[r2SCAN] chromium disilicide [I4/mmm]: states at the Fermi level = 0.054 per eV per atom
[r²SCAN+U] In3PuCl6 [P2_1/c]: electrons per atom (filled shells, In 5s) = 1.9, band centre from the valence band top (filled shells, In 5s) = -2.24 eV, electrons per atom (filled shells, In 5p) = 0.7, electrons per atom (filled shells, Pu 6d) = 1.8, electrons per atom (filled shells, Pu 5f) = 5.2, band centre from the valence band top (filled shells, Pu 5f) = -0.64 eV
[r2SCAN] RhRuF6 [R-3]: elastic constant (C11) = 97.3 GPa, elastic constant (C12) = 21.1 GPa, elastic constant (C13) = 53.2 GPa, elastic constant (C33) = 109 GPa, elastic constant (C44) = 62.7 GPa, elastic constant (C14) = -29.9 GPa
[r2SCAN] ScHf2Ni4Ge4 [Immm]: interband ε2 (3 eV) = 16, interband ε2 (5 eV) = 12
[r2SCAN] CdNp4O12 [P-1]: net spin moment (with spin-orbit coupling) = 3.75 μB per formula unit
[r2SCAN] Na4PbCe3S8 [R-3m]: calculated band gap = 0.00 eV
[r2SCAN] K3CoRh2Se6 [C2/m]: energy above hull = 37 meV/atom, cohesive energy = 3.59 eV/atom, density = 5.30 g/cm³
[r²SCAN+rVV10] TlAg2SbCl6 [R-3]: electron density of states mass = 3.2 m_e, effective density of conduction states at 300 K = 1.5e+20 per cm³, distance to the next conduction band = 0.49 eV, hole mass = 2.8 m_e, hole density of states mass = 4.4 m_e, effective density of valence states at 300 K = 2.3e+20 per cm³
[r²SCAN+rVV10] La2Sc2Bi2P [I4/mmm]: nearest neighbours (Sc–P) = 2.44 Å, nearest neighbours (La–P) = 2.85 Å, nearest neighbours (Sc–Bi) = 3.27 Å
[r²SCAN+U] Ba3Mn2NbO9 [C2/m]: field gradient Vzz (Mn) = -1.83 ×10²¹ V/m², field gradient's asymmetry (Mn) = 0.03, quadrupole coupling size (Mn) = 14.6 MHz, highest NQR line (Mn) = 4.37 MHz, field gradient Vzz (Nb) = -8.27 ×10²¹ V/m², field gradient's asymmetry (Nb) = 0.05
[r2SCAN] SrCu3S3 [P6_3/m]: field gradient Vzz (Sr) = -2.97 ×10²¹ V/m², field gradient's asymmetry (Sr) = 0.00, quadrupole coupling size (Sr) = 21.9 MHz, highest NQR line (Sr) = 3.65 MHz, field gradient Vzz (Cu) = 4.82 ×10²¹ V/m², field gradient's asymmetry (Cu) = 0.47
[r²SCAN+rVV10] BaAu2Sb2 [P4/nmm]: density = 9.75 g/cm³